H30Si14C6O25 (P-6); r²SCAN+rVV10; net spin moment: 0.00 μB/atom
Sn2HgY (P4/mmm); DFT-r2SCAN; net spin moment: 0.00 μB/atom
FeNiLi4O6 (C2); r²SCAN+U; net spin moment: 0.00 μB/atom
MnTb7I12 (R-3); r²SCAN+rVV10 (remark: 4f moments left out; the magnetic order is undecided); net spin moment: 0.10 μB/atom
ZnInSnN3 (Cm); r²SCANh; net spin moment: 0.00 μB/atom
MoLiF4 (Pbcn); r²SCAN+U; net spin moment: 0.00 μB/atom
MnCr2O4 (Fd-3m); DFT-PBE; net spin moment: 0.00 μB/atom [observed: saturation moment per atom 0.171 μB (spinel, 4 K)]
Si2O3I2 (Cm); DFT-PBE; net spin moment: 0.00 μB/atom
(H3O)Cs3(SO4)2·H2O (Cm); DFT-r2SCAN; net spin moment: 0.00 μB/atom
MoTe3 (Cmcm); rev-vdW-DF2; net spin moment: 0.00 μB/atom
FeW2B2 (P4/mbm); DFT-PBEsol (remark: the magnetic order is undecided); net spin moment: 0.33 μB/atom
BaCdSi (P-6m2); DFT-PBEsol; net spin moment: 0.00 μB/atom
WCu2O4 (Fd-3m); DFT-PBE; net spin moment: 0.00 μB/atom
double perovskite TaAlCa2O6; DFT-r2SCAN; net spin moment: 0.00 μB/atom
AuTlSe (Cmcm); vdW-DF-cx; net spin moment: 0.00 μB/atom
Pt3CaS4 (Pm-3n); DFT-r2SCAN; net spin moment: 0.00 μB/atom
CrNaH4 (P21); DFT-r2SCAN; net spin moment: 0.00 μB/atom
HgBiO2Cl (Pnma); r²SCAN+rVV10; net spin moment: 0.00 μB/atom
NaAlPCl7 (R3); DFT-PBE; net spin moment: 0.00 μB/atom
FeTlSe2 (Fdd2); r²SCAN+rVV10; net spin moment: 0.00 μB/atom
ZnPH (Cc); DFT-r2SCAN; net spin moment: 0.00 μB/atom
MgCr3S4 (C2/c); DFT-r2SCAN; net spin moment: 0.00 μB/atom
Co8O16As3 (P-1); r²SCAN+U; net spin moment: 0.00 μB/atom
ZnPd3Ni (P4/nmm); DFT-r2SCAN (remark: the magnetic order is undecided); net spin moment: 0.00 μB/atom